{"formula": "Li3Ba2CdBi4", "sg": "P-4m2", "xc": "r2SCAN+rVV10", "cell volume per atom [Å³/atom]": 28.5}
{"formula": "Sr2RuIrSi2", "sg": "P-4m2, no. 115", "xc": "r²SCAN", "cell volume per atom [Å³/atom]": 24.7}
{"formula": "CrAu14Sb", "sg": "Amm2, no. 38", "xc": "r²SCAN", "cell volume per atom [Å³/atom]": 17.9}
{"formula": "Rb2CaHgBr6", "sg": "P21/c", "xc": "r2SCAN+rVV10", "cell volume per atom [Å³/atom]": 33.2}
{"formula": "TiNb2O7", "sg": "Cm, no. 8", "xc": "r²SCAN", "cell volume per atom [Å³/atom]": 13.4}
{"formula": "TiSb", "sg": "P63/mmc", "xc": "r²SCAN", "cell volume per atom [Å³/atom]": 21.8}
{"formula": "Ca3Y2UAs6", "sg": "C2/m, no. 12", "xc": "r2SCAN+rVV10", "cell volume per atom [Å³/atom]": 25.1}
{"formula": "Y2AgGa2", "sg": "C2/m", "xc": "r²SCAN", "cell volume per atom [Å³/atom]": 22.2}